RPBE//rev-vdW-DF2 run on the reaction CH2CHNH2* → CHCHNH2* + H* on Ni/Si-terminated NiSi(010) (axes b < a < c) (remark: not checked against measurements) finished: ΔE of reaction with adsorbates at infinite separation = 0.63 eV
rev-vdW-DF2 run on NH3* → NH2* + H* on Rh(211) precovered with 9.4 NH/nm², 1.07 nm² surface supercell (remark: not checked against measurements) finished: ΔE of reaction with adsorbates at infinite separation = 0.05 eV
r2SCAN+rVV10 run on otherwise H-covered Si(001)-2×1 with rebonded SB steps, reaction Cl* + H* → HCl(g) (recombinative desorption) at two neighbouring rebonded atoms at a step's foot (Si-Cl and Ge-H), 4.73 nm² cell (remark: not checked against measurements) finished: reaction energy to the separated products = 2.86 eV
RPBE//rev-vdW-DF2 run on Si2H6* → SiH3SiH2* + H* on Co/Si-terminated CoSi(100) with 3.2 Me-amd per nm², 1.56 nm² cell, Me-amd: N,N'-dimethylacetamidinate (remark: not checked against measurements; it may split as it lands; the layer rearranges into a lower form than its reference; the layer has a lower arrangement that the search missed) finished: ΔE of reaction with adsorbates at infinite separation = -0.50 eV
r2SCAN+rVV10//rev-vdW-DF2 run on HfNI3(a) → HfNI2(a) + I(a) on HfN(100)-Hf/N (remark: this method puts whole depositions too far uphill) finished: ΔE of reaction with adsorbates at infinite separation = 0.19 eV
r2SCAN+rVV10//rev-vdW-DF2 run on adsorbed CH3CH splitting into adsorbed CH3 and CH on the C54-TiSi2(131) slab (Si/Ti-terminated, axes a < b < c) (remark: not checked against measurements) finished: ΔE of reaction with adsorbates at infinite separation = 0.00 eV
rev-vdW-DF2 run on surface step BH3* + Cl* → BH2* + HCl* on an Ir(111) slab carrying 7.8 preadsorbed Cl atoms per nm², 1.03 nm² surface supercell (remark: not checked against measurements; the layer rearranges into a higher form than its reference, and a lower one may exist; an adsorbed state may be short-lived; the search may have missed a lower arrangement of the layer) finished: ΔE of reaction with adsorbates at infinite separation = 0.12 eV
RPBE//rev-vdW-DF2 run on the reaction H2O* → OH* + H* on Ru(0001) precovered with 2.0 CH2CHCHCH2 per nm², 1.02 nm² cell (remark: not checked against measurements) finished: ΔE of reaction with adsorbates at infinite separation = -0.27 eV